First-principles data

Compound, Space group, experiment, Functional, Result
orthorhombic CaMnP₂, No. 38, -, r2SCAN, ρ 3.36 g/cm3; E_coh per atom 3.97 eV/atom
beta-ReCl₄, No. 13, -, r2SCAN, ρ 4.18 g/cm3; energy relative to competing phases -12 meV per atom; E_coh per atom 3.39 eV/atom
Ba2CuPdO4, C2/m, -, r2SCAN+rVV10, ρ 6.41 g/cm3; energy relative to competing phases 11 meV per atom; E_coh per atom 4.93 eV/atom
trigonal Sr₃TeS₂, No. 164, -, r2SCAN, ρ 4.10 g/cm3; energy relative to competing phases 37 meV per atom; E_coh per atom 4.55 eV/atom
hexagonal Ag₂ReI₆, No. 189, -, r2SCAN+rVV10, ρ 6.67 g/cm3; energy relative to competing phases 56 meV per atom; E_coh per atom 2.66 eV/atom
orthorhombic FeSb₃O₈, No. 38, -, r2SCAN+U, ρ 6.22 g/cm3; energy relative to competing phases 166 meV per atom; N(EF) 0.16 per eV per atom
ilmenite-type CaSnO₃, -, "CaSnO3 (perovskite type, Pnma): density = 5.572 g/cm³ (X-ray cell volume)", r2SCAN+U, ρ 5.14 g/cm3; energy relative to competing phases 13 meV per atom
TiOF2, R-3, "TiOF2 (cubic, Pm-3m): density = 3.09 g/cm³ (X-ray diffraction)", r2SCAN, ρ 2.42 g/cm3; energy relative to competing phases 50 meV per atom; E_coh per atom 5.84 eV/atom
LiFe5O8, R-3m, "Li0.5Fe2.5O4 (P4332): density = 4.75 g/cm³ (ordered structure, x-ray)", r2SCAN+U, ρ 4.75 g/cm3; energy relative to competing phases 15 meV per atom
FeB3O6, P-1, -, r2SCAN+U, ρ 2.90 g/cm3; energy relative to competing phases 80 meV per atom
tetragonal LaAgBi₂, No. 129, -, r2SCAN+rVV10, ρ 9.83 g/cm3; E_coh per atom 3.82 eV/atom; N(EF) 0.317 per eV per atom
rhombohedral Zr₂Cu₄Zn, No. 166, -, r2SCAN, ρ 7.84 g/cm3; energy relative to competing phases 50 meV per atom; E_coh per atom 4.23 eV/atom; N(EF) 0.66 per eV per atom
TlPbF3, P4/nmm, -, r2SCAN+rVV10, ρ 8.91 g/cm3; E_coh per atom 3.91 eV/atom
monoclinic KNa₂Ni₃O₆, No. 8, -, r2SCAN+U, ρ 4.72 g/cm3; energy relative to competing phases 22 meV per atom
Zr2Fe3Ga, P63/mmc, -, r2SCAN, ρ 7.65 g/cm3; energy relative to competing phases 17 meV per atom; E_coh per atom 5.03 eV/atom; N(EF) 0.80 per eV per atom
antifluorite K₂IrCl₆, -, -, r2SCAN+rVV10, ρ 3.62 g/cm3; energy relative to competing phases -66 meV per atom; E_coh per atom 3.41 eV/atom
tetragonal CsZnAsS₄, No. 82, -, r2SCAN+rVV10, ρ 3.42 g/cm3; E_coh per atom 3.24 eV/atom
orthorhombic MgH(BH₄), No. 24, -, r2SCAN, ρ 0.61 g/cm3; energy relative to competing phases 29 meV per atom; E_coh per atom 3.02 eV/atom
KCuScSe3, Cmcm, -, r2SCAN, ρ 4.35 g/cm3; energy relative to competing phases 21 meV per atom; E_coh per atom 4.02 eV/atom; N(EF) 0.67 per eV per atom
triclinic K₉Rh₂O₉, No. 1, -, r2SCAN, ρ 3.10 g/cm3; E_coh per atom 3.47 eV/atom
orthorhombic CsLuZnS₃, No. 63, -, r2SCAN, ρ 4.90 g/cm3; energy relative to competing phases -31 meV per atom; E_coh per atom 4.31 eV/atom
CdS, Pm-3n, "CdS (phase not stated): density = 4.82 g/cm³ (single crystal, hexagonal, class 6mm), cohesive energy = 128 kcal/mol (atomization energy per formula unit)", PBE, ρ 3.73 g/cm3; E_coh per atom 2.49 eV/atom
Ba4Co3O9, Imm2, -, r2SCAN+U, ρ 6.27 g/cm3
KCaPS4, P21/m, -, PBE, ρ 2.17 g/cm3; E_coh per atom 3.79 eV/atom